Calculated properties

Al(acac)(CH3)* → Al(CH3)* + acac* on the Al/Rh-terminated RhAl(110) surface, acac: acetylacetonate; rev-vdW-DF2; Al–O distance in the transition state, breaking bond: 2.58 Å; absolute value of the transition-state imaginary frequency, frozen slab: 157 cm^-1; net QTAIM charge on the adsorbate in the transition state: 0.05 e; zero-point energy contribution to the forward activation barrier: -0.04 eV
Al(C2H5)(acac)* → Al(C2H5)* + acac* on IrAl(110) (Al/Ir termination), acac: acetylacetonate; rev-vdW-DF2 (remark: the saddle has no imaginary mode on a rigid slab; the surface itself rearranges; a much lower path may exist); Al–O distance in the transition state, breaking bond: 2.80 Å; net QTAIM charge on the adsorbate in the transition state: -0.62 e; zero-point energy contribution to the forward activation barrier: -0.03 eV
Al(CH3CH(CH3)O)(CH3)* → Al(CH3)* + CH3CH(CH3)O* on the Al-terminated γ-TiAl(110) surface; rev-vdW-DF2; Al–O distance in the transition state, breaking bond: 2.89 Å; absolute value of the transition-state imaginary frequency, frozen slab: 66 cm^-1; zero-point energy contribution to the forward activation barrier: -0.02 eV
the reaction AlH2(CH3CH(CH3)O)* → AlH2* + CH3CH(CH3)O* on Al-terminated Al3Ti(110); rev-vdW-DF2; Al–O distance in the transition state, breaking bond: 2.28 Å; absolute value of the transition-state imaginary frequency, frozen slab: 26 cm^-1; net QTAIM charge on the adsorbate in the transition state: -1.38 e; zero-point energy contribution to the forward activation barrier: -0.04 eV